DFT (PBEsol) predicts that a (110)-oriented surface of AlPtY2 (P4/mmm) (5.0 Å slab) has a surface energy per unit area of 1.3 J/m^2.
DFT (r2SCAN) gives the (100) surface of CaPtAl (Pnma) (14.2 Å film) a surface energy per unit area of 1.3 J/m^2.
hybrid DFT (HSE06) predicts that a (010)-oriented surface of BrILi2 (Cm) (4.3 Å slab) has a surface energy per unit area of 0.1 J/m^2.
PET-OMat-S (machine-learned potential) predicts that a (100)-oriented surface of Co2Mo2W (I4mm) (10.8 Å slab) has a surface energy per unit area of 3.0 J/m^2.
r2SCAN+SOC predicts that the (001) surface of RhPt (P4/nmm) (7.7 Å film) (remark: doubtful: it includes the strain energy of another functional's geometry) has a surface energy per unit area of 1.8 J/m^2.
r2SCAN+SOC gives a (11-20)-oriented surface of AlHRbSb (R3m) (4.4 Å slab) (remark: doubtful: it includes the strain energy of another functional's geometry) a surface energy per unit area of 0.4 J/m^2.
HISS predicts that a (11-20)-oriented surface of Co2Ir (P-6m2) (3.9 Å slab) (remark: not the ground state; doubtful: it includes the strain energy of another functional's geometry) has a surface energy per unit area of 2.0 J/m^2.
vdW-DF-cx predicts that a (100)-oriented surface of Ca2MgNi2 (Immm) (10.3 Å slab) (remark: doubtful: it includes the strain energy of another functional's geometry) has a surface energy per unit area of 1.1 J/m^2.
PET-MAD-S 1.6 (machine-learned potential) predicts that a (010)-oriented surface of AsBa2GeN (P2_1/m) (4.2 Å slab) has a surface energy per unit area of 0.4 J/m^2.
SevenNet-l3i5 (machine-learned potential) gives a (11-20)-oriented surface of CNbTi (R3m) (4.6 Å slab) a surface energy per unit area of 2.6 J/m^2.
hybrid DFT (HSE06) predicts that a (11-20)-oriented surface of BiFS (P6_3mc) (8.1 Å slab) has a surface energy per unit area of 0.3 J/m^2.
DFT (r2SCAN) predicts that the (10-10) surface of Ti2Si (P-62m) (17.7 Å film) has a surface energy per unit area of 2.5 J/m^2.
r2SCAN+D3(BJ) predicts that the (010) surface of Ba2Mg2Ga (C2/c) (11.1 Å film) (remark: doubtful: it includes the strain energy of another functional's geometry) has a surface energy per unit area of 0.7 J/m^2.
r2SCAN+rVV10 gives a (100)-oriented surface of Co2PtW (I-4m2) (3.7 Å slab) (remark: doubtful: it includes the strain energy of another functional's geometry) a surface energy per unit area of 3.1 J/m^2.
hybrid DFT (HSE06) predicts that the (110) surface of ZrW4Mo5 (P4/mmm) (6.7 Å film) (remark: doubtful: it includes the strain energy of another functional's geometry) has a surface energy per unit area of 3.3 J/m^2.
DFT (r2SCAN) predicts that a (11-20)-oriented surface of CuRu3Ta2Ti2 (R3m) (10.9 Å slab) has a surface energy per unit area of 2.2 J/m^2.